{"compound": "Co3Sr4IO12", "space_group": "R-3", "method": "r2SCAN+U", "mean atomic volume [Å3/atom]": 12}
{"compound": "garnet-type Ga3Sc2La3O12", "method": "DFT-PBEsol", "bulk modulus [GPa]": 150}
{"compound": "Sr2CaO3", "space_group": "C2/m", "method": "DFT-HSE06", "computed minimum vertical gap between the valence and conduction bands [eV]": 5.01, "computed band gap with SOC [eV]": 4.86}
{"compound": "Ti2CrFeAc2Ba2O12", "space_group": "I-42d", "method": "DFT-HSE06", "computed band gap [eV]": 3.2}
{"compound": "CsSn2Br5", "space_group": "I4/mcm", "system": "(101) surface", "method": "r2SCAN+rVV10", "surface formation energy [J/m2]": 0.2}
{"compound": "PbGe12Si11O48", "space_group": "C2", "method": "DFT-HSE06", "computed band gap with SOC [eV]": 4.57}
{"compound": "Au2La4LiAs8", "space_group": "P1", "system": "point defect Va_La⁰", "method": "DFT-r2SCAN", "total magnetic moment change ΔM upon vacancy formation [μB]": 0.00}
{"compound": "PbSe2O5", "space_group": "C2/c", "method": "r2SCAN+rVV10", "magnetization M [μB/atom]": 0.0}
{"compound": "PdCuO2", "space_group": "Pmmm", "method": "DFT-r2SCAN", "mean atomic volume [Å3/atom]": 12}
{"compound": "RuTa3", "space_group": "Fm-3m", "method": "DFT-r2SCAN", "density [g/cm³]": 16.09, "energy above the convex hull of competing phases [meV/atom]": 75, "cohesive energy per atom [eV/atom]": 7.78, "density of states at the Fermi level [per eV per atom]": 0.51}
{"compound": "IrBa2", "space_group": "P6_3/mmc", "method": "r2SCAN+rVV10", "ΔEf [eV/atom]": 0.0}
{"compound": "Sr32Mg15SiP32", "space_group": "Cm", "method": "LAK", "density [g/cm³]": 3.20, "energy above the convex hull of competing phases [meV/atom]": 25}